Compound, Symmetry, System, Method, Remark, Substitution energy E_sub [eV]
perovskite YGaO3, Pnma, "P substituting for O (4-fold site), substitution level 1/24", SevenNet-l3i5 (machine-learned potential), -, 6.24
La8P3NS3, R-3m, "As substituting for P, 1 in 6", DFT (PBEsol), -, 0.23
Sc4ZnC2Bi, P-6m2, "W substituting for Sc (site 2 of 2), 1 in 16", DFT (PBEsol), -, 0.17
Cd3SSe2, Cc, "As substituting for S, substitution level 1/6", SOGGA, doubtful: it includes the strain energy of another functional's geometry, 2.30
GaS, R-3m, "Si substituting for S, substitution level 1/14", rVV10, -, 3.07
ordered In0.25Ga0.75P0.25Sb0.75, R3m, "Ge substituting for Ga, substitution level 1/12", r2SCAN meta-GGA, -, 1.25
Nb3In, P4/mmm, "Hg substituting for In, substitution level 1/8", HSE06 hybrid DFT, -, 0.43
CaZnO2, Pnma, "Lu substituting for Ca, 1 in 8", r2SCAN+rVV10, -, 0.14
ordered Ge2.75Si0.25C, Pm, "B substituting for C (site 1 of 4), substitution level 1/8", optB86b-vdW, doubtful: it includes the strain energy of another functional's geometry, -1.29
KTlCl2, R3m, "Rb substituting for K, substitution level 1/7", PET-OMat-S (machine-learned potential), -, 0.06
NbIr3, Pm-3m, "Ti substituting for Ir, substitution level 1/24", HSE06 hybrid DFT, doubtful: it includes the strain energy of another functional's geometry, 0.37
hexagonal LiO, P63/mmc, "Bi substituting for Li (site 2 of 2), 1 in 16", PET-OMat-S+D3(BJ) (machine-learned potential), -, 1.11
chalcopyrite CuInSe2, I-42d, "S substituting for Se, substitution level 1/16", DFT (PBEsol), -, -0.20
AgAlS2, P3m1, "Cr substituting for Ag, substitution level 1/9", r2SCAN meta-GGA, -, 0.09
TaSn3S7Se, P3m1, "Sb substituting for Ta, substitution level 1/4", rev-vdW-DF2, doubtful: it includes the strain energy of another functional's geometry, 1.54
SnGe11, Cm, "Bi substituting for Sn, substitution level 1/4", DFT (PBEsol), -, 0.91
Ag2SiS3, Cmc21, "Sn substituting for Si, 1 in 6", r2SCAN+rVV10, -, 0.98
ScV2B6, P6/mmm, "Zr substituting for V, 1 in 12", r2SCAN meta-GGA, -, -0.34
B2 RuSi, -, "Ca substituting for Ru, substitution level 1/16", DFT (PBEsol), -, 4.05
Mg4La2RhAg, Amm2, "Ca substituting for La (13-fold site), 1 in 8", DFT (PBEsol), -, 0.03
InSb-IV, Cmcm, "Cu substituting for In (site 2 of 2), substitution level 1/12", HSE06 hybrid DFT, doubtful: it includes the strain energy of another functional's geometry, 0.90
ordered TlOCl0.5Br0.5, Pmm2, "Se substituting for Br, substitution level 1/4", rVV10, -, 1.94
ilmenite-type NiTiO3, -, "Lu substituting for Ti, substitution level 1/8", DFT (PBEsol), not the ground state, 0.84
ordered Cd0.25Zn0.75S0.5Te0.5, Cm, "Ag substituting for Zn (site 6 of 6), substitution level 1/12", HSE06 hybrid DFT, doubtful: it includes the strain energy of another functional's geometry, 1.33
B2 RuAl, -, "W substituting for Al, substitution level 1/16", r2SCAN meta-GGA, -, 0.25
MnAlSi, P4/nmm, "Ga substituting for Al, substitution level 1/8", HSE06 hybrid DFT, doubtful, 0.24
zinc-blende MgSe, F-43m, "Ti substituting for Mg, substitution level 1/27", optB88-vdW, doubtful: it includes the strain energy of another functional's geometry, 1.88
Ba2AuZn3, Fmmm, "Cd substituting for Au, substitution level 1/4", vdW-DF-cx, -, 0.92
TiCrIr6, P-6m2, "Ni substituting for Ir (site 2 of 2), substitution level 1/18", r2SCAN meta-GGA, -, 0.47
beta-Mn-type Mo3Al2C, -, "Cd substituting for Mo, substitution level 1/12", r2SCAN meta-GGA, -, 2.11
Ca2MgPt4Al3, P-4m2, "Zn substituting for Mg, substitution level 1/4", rMS-RPBEl, doubtful: it includes the strain energy of another functional's geometry, 0.06
ordered TaW0.5Mo0.5, F-43m, "Ag substituting for Mo, substitution level 1/8", OFR2, doubtful: it includes the strain energy of another functional's geometry, 2.16